Computed values

[DFT (r2SCAN)] Co₄Eu₂GeP₃ [#99]: mass per unit volume = 7.63 g/cc, ΔE vs. competing phases = 3 meV per atom, cohesive energy = 4.52 eV atom⁻¹, DOS(EF) = 0.66 per eV per atom
[r2SCAN+DMFT at 600 K with a fixed double counting, paramagnetic] Al₁₀Co₃Fe₇ [#10], double counting: fixed, bands: r2scan, kelvin: 600: DMFT spectral gap in the paramagnetic state = 0.0 eV